Calculated properties

[r2SCAN meta-GGA] Hf3Ti3Mo2WCu3 in Imm2, No. 44: W–neighbour distance averaged over the 8 closest atoms = 2.764 Å
[r2SCAN meta-GGA] CoWMo6 in C2/m, No. 12 (remark: not the ground state): W–neighbour distance averaged over the 8 closest atoms = 2.713 Å, Co–neighbour distance averaged over the 8 closest atoms = 2.713 Å